Computed values

- Ca3LaCd4Si4 (C2/m): DFT (PBEsol) (remark: doubtful: the cell and its end members may not have kept one structure) enthalpy of mixing ΔH_mix from the P63/mmc end members LaCdSi and CaCdSi 2.729 meV atom⁻¹